When gaseous Ag(O2CH)⁻ (doublet, anion of: (formato)silver) is calculated with ωB97X-D3(BJ), the shortest Ag-O distance (center to ligand) is 2.534 Å, the longest Ag-O distance (center to ligand) is 2.569 Å and the O-Ag-O angle is 52 degrees.